First-principles data

Compound	Space group	Case	Theory	Remark	Result	expt.
HfNiGe	F-43m	-	GGA-PBE	-	hole mass (harmonic mean over directions) 0.507 m_e; shear modulus (Hill average) 83.45 GPa; Young's modulus (Hill average) 209.7 GPa; elastic constant C11 248.3 GPa; elastic constant C12 91.21 GPa	-
NaCl-type BaS	-	+1.5% biaxial strain parallel to (111)	GGA-PBE	-	hole mass (harmonic mean over directions) 0.556 m_e; energy relative to the unstrained cell 3.402 meV/atom; mean in-plane stress, positive in tension 1.049 GPa	-
sphalerite-type CdSe	-	-	PW91	-	hole mass (harmonic mean over directions) 0.137 m_e	CdSe (P63mc): hole mass 0.6 m_e
3C-SiC	F-43m	[110] axis strained uniaxially by -0.8%	PBE+D3(BJ)	-	hole mass (harmonic mean over directions) 0.501 m_e; energy relative to the unstrained cell 1.024 meV/atom; uniaxial stress, positive in tension -3.803 GPa	unstrained SiC (3C, F-43m): hole mass 0.45 m_e
CsZnCl3	Pm-3m	-	WC	-	hole mass (harmonic mean over directions) 1.207 m_e	-
B4P3N	P-43m	-	GGA-PBE	-	hole mass (harmonic mean over directions) 0.279 m_e; shear modulus (Hill average) 182.2 GPa; Young's modulus (Hill average) 412.2 GPa; highest zone-centre vibration of the computed cell 861.8 cm⁻¹; energy of mixing from BP and BN in the F-43m structure 342.1 meV/atom; Poisson's ratio (Hill average) 0.132	-
PbHCl	P4/nmm	-	GLLB-SC	-	hole mass (harmonic mean over directions) 0.482 m_e	-
ZnSiN2	P3m1	+2% biaxial strain parallel to (0001)	PBE+D3(BJ)	-	hole mass (harmonic mean over directions) 0.656 m_e; energy relative to the unstrained cell 9.999 meV/atom; mean in-plane stress, positive in tension 7.358 GPa	-
BaSb2O6	P-31m	-	DFT-LDA	doubtful	hole mass (harmonic mean over directions) 2.371 m_e	-
GaAl2As2Sb	I-4m2	-	r²SCAN	-	hole mass (harmonic mean over directions) 0.193 m_e	-
B1 BaTe	-	-	revPBE	-	hole mass (harmonic mean over directions) 0.288 m_e	-
ZnTe	F-43m	[111] axis strained uniaxially by +2%	PBE+D3	-	hole mass (harmonic mean over directions) 0.187 m_e; energy relative to the unstrained cell 2.603 meV/atom; uniaxial stress, positive in tension 1.544 GPa	unstrained ZnTe (zincblende, F-43m): hole mass 0.65 m_e